Calculated properties

crystal	space group	case	functional	remark	surface energy [J/m²]
rhombohedral GeSb₂S₄	R3m	(101̄7) surface	r2SCAN+rVV10	-	0.28
tetragonal SrNi₂Ge₂	I4/mmm	(105) surface, spin-restricted	DFT-r2SCAN	perhaps lowered by a distortion	1.01
olivine-type CaMnGeO₄	-	(101) surface	r2SCAN+U	-	1.19
orthorhombic MoPt₃	Pmmn	(001) surface	DFT-r2SCAN	-	1.93
orthorhombic Ho₂HgPb₃	Amm2	(001) surface	DFT-r2SCAN	-	0.59
monoclinic BaPd₂S₃	P2₁/m	(001) surface	r2SCAN+rVV10	-	0.71
orthorhombic HfZrSb	Pnma	(102) surface	DFT-r2SCAN	-	1.60
tetragonal SrAlGeF	P4/nmm	(103) surface	DFT-r2SCAN	-	0.75
alpha-V₃S	-	(110) surface	DFT-r2SCAN	-	1.75
monoclinic Ba₂TeO₅	C2/c	(001) surface	r2SCAN+rVV10	-	0.88
V12CrSi3	Pmmm	(101) surface	DFT-r2SCAN	-	2.55
tetragonal Ta₅Mn₃	P4/mmm	(112) surface, spin-restricted	DFT-r2SCAN	-	3.21